Calculated properties

r²SCAN gives an O atom (bonded to 2 In and 1 Zn; to 2 In and 2 Zn without the defect; 3.19 Å from the defect) at interstitial H (charge -1; as H on metal; nearest metals Zn at 1.6 Å, In at 1.8 Å, Zn at 3.0 Å, Ga at 3.2 Å and In at 3.3 Å) in a-InGaZnO4 cooled at a rate of 270 × 10¹² K/s (remark: such values missed their lab check; a learned potential made the glass; usually not the lowest form at this charge; includes a lasting rearrangement of the glass) a ¹⁷O QCC (C_Q) of 4.18 MHz and a quadrupole asymmetry parameter η of 0.68.
r²SCAN predicts that an O atom (bonded to 2 In, 1 Ga and 1 Zn at 1.97 to 2.15 Å) in amorphous In-Ga-Zn-O (In:Ga:Zn = 3:1:1) (no defects, quench #2) (remark: such values missed their lab check; a learned potential made the glass) has a ¹⁷O QCC (C_Q) of 2.59 MHz and a quadrupole asymmetry parameter η of 0.52.
HSE06 on r2SCAN geometries predicts that an O atom (bonded to 3 In at 2.04 to 2.09 Å) in amorphous In-Ga-Zn-O (In:Ga:Zn = 1:1:2) (no defects, quench #5) (remark: such values missed their lab check; a learned potential made the glass) has a ¹⁷O QCC (C_Q) of 6.39 MHz.
LAK on r2SCAN geometries gives an O atom (bonded to 3 In and 1 Zn at 1.99 to 2.25 Å) in amorphous In-Ga-Zn-O (In:Ga:Zn = 2:2:1) (no defects, quench #5) (remark: such values missed their lab check; a learned potential made the glass) a ¹⁷O QCC (C_Q) of 2.49 MHz.
LAK on r2SCAN geometries predicts that an O atom (bonded to 1 In, 1 Ga and 1 Zn; 3.03 Å from the defect) at an O vacancy (charge +2; the missing O was bonded to 2 In and 1 Ga; nearest metals In at 2.2 Å, Ga at 2.9 Å, Zn at 3.2 Å, In at 3.4 Å and Ga at 3.8 Å) in amorphous In-Ga-Zn-O (In:Ga:Zn = 2:1:1) (remark: such values missed their lab check; a learned potential made the glass) has a ¹⁷O QCC (C_Q) of -3.71 MHz.
r²SCAN gives an O atom (bonded to 1 In and 2 Ga; to 2 In and 2 Ga without the defect; 2.62 Å from the defect) at an O vacancy (charge 0; the missing O was bonded to 1 In and 2 Ga; nearest metals Ga at 1.5 Å, In at 1.9 Å, Ga at 2.4 Å, Ga at 2.7 Å and Ga at 3.5 Å) in amorphous In-Ga-O with In:Ga = 3:1 (remark: such values missed their lab check; a learned potential made the glass) a ¹⁷O QCC (C_Q) of 4.84 MHz and a quadrupole asymmetry parameter η of 0.86.
r2SCAN with semicore states predicts that an O atom (bonded to 1 In and 2 Ga at 1.83 to 2.08 Å) in amorphous In-Ga-Zn-O (In:Ga:Zn = 1:2:1) (no defects, quench #4) (remark: such values missed their lab check; a learned potential made the glass) has a ¹⁷O QCC (C_Q) of 5.89 MHz.
LAK on r2SCAN geometries gives an O atom (bonded to 1 In and 3 Zn; to 2 In and 2 Zn without the defect; 3.06 Å from the defect) at an O vacancy (charge +2; the missing O was bonded to 1 In and 3 Zn; nearest metals Zn at 2.3 Å, Zn at 2.3 Å, Zn at 2.5 Å, In at 2.5 Å and Zn at 3.0 Å) in amorphous In-Zn oxide (In:Zn = 1:1) (remark: such values missed their lab check; a learned potential made the glass) a ¹⁷O QCC (C_Q) of 1.92 MHz.